Simulation summary

Task: estimate the PBE0@PBE result for LiAgClBr (P4/mmm) (biaxially strained by -1.2% in the (100) plane).
Answer: theoretical lowest direct bandgap 5.098 eV

Q: What does PBE give for SnHfSi2O8 (P3m1) (on the lattice of SnGeSi2O8)?
A: The effective mass of electrons is 0.71 m_e.

Task: estimate the LDA result for Ba2CaWO6 (I4/m).
Answer: effective mass of electrons 0.79 m_e

Q: What does HSE06@PBE give for AlIn2P2As (I-4m2)?
A: The theoretical band gap is 1.6 eV.